First-principles data

r2SCAN+rVV10 gives P63/mmc Ti2AlC(0001) on Fm-3m Au(111) a work of separation of 4.27 J/m^2, a shortest interatomic distance across the interface of 2.65 Å and a work function of Ti<sub>2</sub>AlC minus that of Au of -0.427 eV.

r2SCAN+rVV10 gives RbO(011) on top of ZnO(11-20) a work of separation of 0.594 J/m^2, a shortest interatomic distance across the interface of 2.00 Å and an interface dipole (ID) of -2.64 eV.

r2SCAN+rVV10 gives Fm-3m Au(110) on F-43m CdTe(110), fit 2 (remark: this method failed a lab check: work of separation) a work of separation of 1.04 J/m^2.

r2SCAN+rVV10 predicts that Fm-3m Al(111) on P63/mmc MnTe(10-12) (remark: this method failed a lab check: work of separation) has a work of separation of 0.753 J/m^2.